First-principles data

Within LDA, bcc Ba (under 3 GPa) is found to have an elastic constant C44 of 15.44 GPa and a Poisson's ratio (Hill average) of 0.285. As measured, Ba (bcc, Im-3m) at ambient pressure has a C44 of 10 GPa and a Poisson's ratio of 0.28 (polycrystal, derived from measured elastic moduli).
SrTl (Pm-3m, no. 221) was studied in PBEsol, where its elastic constant C44 equals 26.45 GPa, its Poisson's ratio (Hill average) equals 0.253, its longitudinal speed of sound in a polycrystal equals 2.678 km/s, its transverse speed of sound in a polycrystal equals 1.539 km/s and its elastic Debye temperature equals 159.3 K.